formula; symmetry; system; method; remark; ΔE_f [eV]
Pd₁₁In₅; P2/m; neutral vacancy on the palladium sublattice (site 6 of 7), indium-rich, 32 atoms/cell; GGA-PBEsol; -; 0.61
SnGeSi₆; P3m1; neutral vacancy on the silicon sublattice (site 5 of 6), 32-site supercell, all Δμ = 0 relative to the elemental phases; GGA-PBEsol; -; 1.57
AuNiSb; F4̄3m; neutral vacancy on the gold sublattice, 24-site supercell, all Δμ = 0 relative to the elemental phases; r²SCAN; -; 0.57
Y₂SSe₂; Immm; neutral sulfur antisite on the selenium site, 35-site supercell, all Δμ = 0 relative to the elemental phases; GGA-PBEsol; -; -0.40
Zn₆SSe₂Te₃; Pm; neutral vacancy on the selenium sublattice (site 1 of 2), 24-site supercell, all Δμ = 0 relative to the elemental phases; DFT-LDA; doubtful: it includes the strain energy of another functional's geometry; 3.64
AuAg₁₄Bi; Amm2; neutral vacancy on the silver sublattice (site 1 of 7), 32-site supercell, all Δμ = 0 relative to the elemental phases; r²SCAN; -; 0.88
SnGe₇Se₃Te₅; Pm; neutral vacancy on the germanium sublattice (site 1 of 7), 32-site supercell, all Δμ = 0 relative to the elemental phases; HSE; doubtful: it includes the strain energy of another functional's geometry; 0.19
In2Ga2Se3Te; Cm; neutral Te-on-Se antisite (site 2 of 3), 48-atom cell, from the pure elements; r2SCAN+D3(BJ); -; 0.65
Pb₇S₅Se₂; R3̄m; neutral vacancy on the sulfur sublattice (site 3 of 3), 42-site supercell, all Δμ = 0 relative to the elemental phases; PET-OMAD-S (machine-learned potential); -; 2.11
Mg₅AgZn₂; Fmmm; neutral vacancy on the magnesium sublattice (14-fold site), 32-site supercell, all Δμ = 0 relative to the elemental phases; TM; doubtful: it includes the strain energy of another functional's geometry; 1.50
TiBi2FeO6; R3; neutral Bi vacancy (site 1 of 2), 30-atom cell, from the pure elements; r²SCAN; -; -0.14
Sr₂Pd₄Zn₃Al; P4̄m2; neutral vacancy on the palladium sublattice (site 1 of 3), 30-site supercell, all Δμ = 0 relative to the elemental phases; r2SCAN+rVV10; -; 1.59
H-type lanthanum disilicate; P1̄; neutral vacancy on the lanthanum sublattice (site 1 of 4), 44-site supercell, all Δμ = 0 relative to the elemental phases; DFT-LDA; doubtful: it includes the strain energy of another functional's geometry; 15.71
LaZrGe; I4/mmm; neutral vacancy on the germanium sublattice, 30-site supercell, all Δμ = 0 relative to the elemental phases; PET-OMAD-S (machine-learned potential); -; 3.01
Mo2GaB; P63/mmc; neutral B-on-Ga antisite, 32-atom cell, from the pure elements; r²SCAN; -; 1.62
SnGe4S2Se3; R3m; neutral Ge vacancy (site 1 of 4), 40-atom cell, from the pure elements; GGA-PBEsol; -; 0.38